Calculated properties

Crystal  Case  Theory  Remark  Result
sapphire (Al₂O₃)  N–N defect pair (N_O–N_O), charge +1, spin 1/2, about C1 symmetry, nucleus: Al with 4 O at 1.76 to 2.22 Å and 2 N at 1.86 to 2.05 Å, 2.05 Å from the atom with the most spin  DD-PBE0 on HSE06 geometries  the sign means little, as η is near 1  ²⁷Al quadrupolar coupling constant 8.45 MHz
wurtzite AlN  vacancy–vacancy defect pair (V_Al–V_N), charge +3, spin 3/2, about Cs symmetry, nucleus: Al with 4 N at 1.87 to 1.90 Å, 1.9 Å from the atom with the most spin, mean of 2 alike  DD-PBE0 on HSE06 geometries  a state with opposed spins is lower; the ground state is unsure  ²⁷Al quadrupolar coupling constant 4.17 MHz; net spin within the atom's Voronoi cell 0.003 electrons